Simulation summary

Pr2O2S [P-3m1]
functional: PBEsol
energy to promote an f electron to empty band states (Hubbard-I limit): 4.8 eV

Pr2ZnSn4 [Pnma]
functional: PBEsol
energy to promote an f electron to empty band states (Hubbard-I limit): 4.2 eV

Ce2O2Se [P-3m1]
functional: PBEsol
energy to promote an f electron to empty band states (Hubbard-I limit): 2.9 eV

Ho4In2O9 (holmium indium oxide) [Cmc21]
functional: PBEsol
energy to promote an f electron to empty band states (Hubbard-I limit): 7.0 eV